Calculations on *CH₃C(CH₂)C(CH₃)CH₂O + *O → *CH₃C(CH₂)C(CH₃)CHO + *OH on Ru(10-15) with harmonic transition-state theory on RPBE//rev-vdW-DF2 yield a log10 of the forward rate coefficient in s⁻¹ per surface site at 200 °C, for unit coverages of the reactants of -8.6, a log10 of the forward rate coefficient in s⁻¹ per surface site at 300 °C, for unit coverages of the reactants of -4.9, a log10 of the forward rate coefficient in s⁻¹ per surface site at 400 °C, for unit coverages of the reactants of -2.3 and a 300 °C reverse rate constant per site at unit coverages, log10(k/s⁻¹) of -8.7. With harmonic transition-state theory on rev-vdW-DF2, we obtain for the bond scission of adsorbed Mo(OH) that gives MoO* and H* on molybdenum (110) (remark: this method missed its lab check on barriers) a log10 of the rate constant of the forward reaction in s⁻¹ at 200 °C of 7.4, a log10 of the rate constant of the forward reaction in s⁻¹ at 300 °C of 8.4, a log10 of the rate constant of the forward reaction in s⁻¹ at 400 °C of 9.1 and a 300 °C reverse rate constant per site at unit coverages, log10(k/s⁻¹) of -1.1.